Computed values

With LDA+U, we obtain for the point defect N_{O} (site 1 of 3) in Sr2CuSi2O7 in No. 113 (7.14% N doping) a net magnetic moment of the simulation cell (spin only) of 3 μ_B and a maximum spin magnetic moment on a single atom of 0.704 μ_B.
With r2SCAN meta-GGA, we obtain for the (110) face of Co3Ni2Si5 in No. 123 (3.9 Å thick) a surface energy of 0.98 J m⁻².
Calculations on the (100) face of IrAl3 in No. 136 (9.8 Å thick) with r2SCAN+D3(BJ) yield a surface energy of 2.23 J m⁻².
Calculations on Y2CoZn in No. 225 with PBEsol+DMFT yield a largest lasting magnetic moment of any d shell in the paramagnetic regime of 0.458 μ_B and a maximum short-time (τ = 0) d-shell moment of 1.518 μ_B.